[scalar-relativistic MP2] single gas-phase pair of neutral Sr and Bi atoms, lowest-energy state found, with respect to the isolated atoms (remark: not checked against measurements): potential energy of interaction with the atoms 1 Å apart = 297.3 eV
[rev-vdW-DF2//r2SCAN+rVV10] a-SiO2 (4.1 OH/nm²), tricarbonyl(trimethylenemethane)ruthenium adsorbed on a full inhibitor layer of butylphosphonic acid (bound by BuPO3H2 + OH* → PC4H10O3* + H2O; 3.4 per nm²), 1.45 nm² surface unit cell (remark: not checked against measurements; one patch of a glass that a learned potential made; the slab has a lower form): adsorption energy for molecular (undissociated) adsorption, negative if favorable = -0.65 eV
[PBEsol on HSE06 geometries] anatase TiO2 in I41/amd, Cu on Ti's site, charge +2, spin 5/2, about Cs symmetry, nucleus: O with 1 Cu at 1.96 Å and 2 Ti at 2.10 to 2.32 Å, 1.96 Å from the atom with the most spin (remark: a lower, rearranged state exists): ¹⁷O isotropic hyperfine coupling constant = -14.7 MHz, anisotropic part b of the ¹⁷O hyperfine interaction (A∥ = a_iso + 2b) = -18.5 MHz, eQV_zz/h at the ¹⁷O nucleus = -9.36 MHz, site spin magnetisation (Voronoi-cell integration) = 0.897 electrons
[rev-vdW-DF2] splitting of SiH3SiH* into SiH3* and SiH* on the tetragonal MoSi2(112) surface with silicon as the outermost layer: length of the breaking Si-Si bond at the TS = 2.67 Å, TS imaginary mode frequency with a frozen slab (absolute value) = 77 1/cm, net QTAIM charge on the adsorbate in the transition state = 0.00 e, zero-point energy correction to the forward activation energy = -0.03 eV